Simulation summary

At the HISS level, MgLa₃S (space group Pmmm) shows a bulk modulus of 34 GPa.
According to MACE-MPA-0 (machine-learned potential), Zn₄Bi₂O (space group I4/mmm) has an energy of formation of -0.22 eV/atom.
At the rVV10 level, C₄Se₆ (space group P2₁/c) shows a lattice constant a of 6.475 Å, a lattice constant b of 6.587 Å, a lattice constant c of 10.78 Å, a density of 3.889 g/cm³, a mean distance to the nearest neighbour of 1.765 Å and a β of the conventional cell of 104.2 °.
At the LDA+SOC level, MgCo₂AsP (space group I4mm) shows a density of states within about 0.2 eV of the Fermi level of 0.634 states/eV per atom.
At the r2SCANh level, Zn₂GeO₄ (space group I-42d) shows a theoretical smallest direct gap of 3.461 eV. In the lab, Zn2GeO4 (R-3) shows a band gap of 4.9 eV (300 K).
According to PBEsol+D3, C₃H₂₀N₄O₁₀ (space group Fmm2) has a hole mass (harmonic mean over directions) of 5.023 m_e.
According to PBEsol+DMFT, TaWIr₃Co₃ (space group Amm2) has a theoretical band gap of 0.00 eV.
At the GGA-PBEsol level, CaZnO₂ (space group Pmmn) shows a volume of 11.6 Å³/atom.